1. LuOs2Si2 (space group I4/mmm), (100) surface plane, t_film = 4.1 Å: DFT-r2SCAN (remark: doubtful: it includes the strain energy of another functional's geometry) surface energy per unit area 2.52 J m-2
2. nickeline (NiAs) (space group P63/mmc), (11-20) surface, 5.5 Å film: DFT (LDA) (remark: doubtful: it includes the strain energy of another functional's geometry) surface energy per unit area 1.46 J m-2